| compound | case | method | remark | result |
|---|---|---|---|---|
| a free-standing (011) film of 8 cation layers cut from polar orthorhombic (Pca21) HfO2 | polar axis c, with 3 H2O taken up on each face and 1 × (H⁺ taken off on the positive face and H⁺ added on the negative face) per 37 Å² cell | one-shot HSE06 on r2SCAN+rVV10 orbitals and geometries | not checked against measurements; some molecules are loosely bound and turn easily; sensitive to the arrangement of H; the k-mesh can miss a band edge | ionisation energy (polarization's positive face) 7.28 eV; ionisation energy (polarization's negative face) 7.36 eV; electron affinity (polarization's positive face) 1.00 eV; electron affinity (polarization's negative face) 1.08 eV; calculated band gap (counting any surface states) 6.28 eV |
| a free-standing (110) film of 8 cation layers cut from polar orthorhombic (Pca21) Hf0.5Zr0.5O2 | polar axis c, Hf and Zr in alternate planes, at -3% biaxial strain, bare | r2SCAN+rVV10 | not checked against measurements; it may have no barrier to the lower form; only metastable; the k-mesh can miss a band edge | ionisation energy (mean of both faces) 5.49 eV; electron affinity (mean of both faces) 1.68 eV; calculated band gap (counting any surface states) 3.81 eV |
| free-standing (111) slab of polar orthorhombic (Pca21) ZrO2 with 5 cation layers | polar along c, each face carrying 3 H2O per 46 Å² cell, with 1 H⁺ fewer on the positive face and 1 more on the negative face | one-shot HSE06 on r2SCAN+rVV10 orbitals and geometries | this method missed its lab check; sensitive to the arrangement of H; the k-mesh can miss a band edge | ionisation energy (from the bulk band edge, polarization's positive face) 6.56 eV; ionisation energy (from the bulk band edge, polarization's negative face) 6.99 eV |
| unsupported 6-cation-layer HfO2 (001) slab cleaved from the monoclinic P21/c phase | 2×1 cell, bare, doped with 2 Al for Hf and 1 O vacancy per 53 Å² cell, dopants in the outermost cation layer | one-shot HSE06 on r2SCAN+rVV10 orbitals and geometries | not checked against measurements; the k-mesh can miss a band edge | ionisation energy (face near the dopants) 8.35 eV; ionisation energy (far face) 7.95 eV; electron affinity (face near the dopants) 3.17 eV; electron affinity (far face) 2.78 eV; calculated band gap (counting any surface states) 5.17 eV |